| Crystal | Case | Functional | Remark | Result |
|---|---|---|---|---|
| TiN(111), with a full layer of O in the places of the next N, and H on one O in three | band of the symmetric C-H stretch of CH3 bonded to Si (3 modes per cell) at the reacting site after the step O-H* + SiMe3(NMe2) → O-SiMe3* + HNMe2, 0.9 nm² cell | PBEsol | such values missed their lab check in r2SCAN+rVV10; an idealized termination; the product may have lower forms | harmonic wavenumber (intensity-weighted mean) 2950 cm-1 |
| free-standing Hf₀.₅Zr₀.₅O₂ slab (parent phase: antipolar orthorhombic Pbca, orientation: (001), cation layers: 6) | indexed on a 10.0 × 5.2 × 5.1 Å cell, Hf and Zr in alternate planes, bare, doped with 1 Ti for Hf per 53 Å² cell, dopants in the middle layers | one-shot HSE06 on r2SCAN+rVV10 orbitals and geometries | not checked against measurements | solution energy (taking up rutile TiO2 and giving off monoclinic HfO2) 0.565 eV per Ti |
| ZnF2(110) | ligand transfer F* + GeCl4 → Cl* + GeFCl3, which hands Cl to a top Zn atom (originally bonded to 5 F), 1.65 nm² cell | HSE06-D3(BJ)//r2SCAN+rVV10 | r2SCAN+rVV10 missed its lab check on barriers; a more strongly bound state lies off this path | overall barrier (largest rise from any state to a later one, desorption included) 0.77 eV |
| amorphous In-Ga-O with In:Ga = 1:2 | O atom (neighbours Ga at 1.80 Å (which has 4 O), Ga at 1.86 Å (4 O), In at 2.22 Å (5 O)), quenched sample no. 8, free of defects | LAK ΔSCF on r2SCAN geometries | not checked against measurements; a learned potential made the glass | core-level O 1s binding-energy shift (relative to its element's mean in the defect-free film) -0.21 eV |